Task: estimate the r2SCAN+rVV10 result for the reaction Si3H8(g) → SiH(SiH3)2* + H* (dissociative adsorption) at the two atoms of one dimer (bare Si and bare Si) on clean Si(001)-2×1 (2.36 nm² cell) (remark: not checked against measurements).
Answer: adsorption energy before reaction (negative if bound) -0.78 eV and reaction energy (from the separated reactants to the product) -2.73 eV

Q: What does HSE06-D3(BJ)//r2SCAN+rVV10 with a CCSD(T) cluster correction give for the etch step (*O)2SiF2 + CHF3(g) → (*O)SiF3 + *OCHF2 (CHF3 breaking the Si-O back bond; once the site has reacted with 1 HF) on hydroxylated α-cristobalite SiO2(101) (4.9 OH/nm², single silanols) (cell area 1.63 nm²) (remark: not checked against measurements)?
A: The adsorption energy before reaction (negative if bound) is -0.24 eV and the reaction energy (from the separated reactants to the product) is 0.06 eV.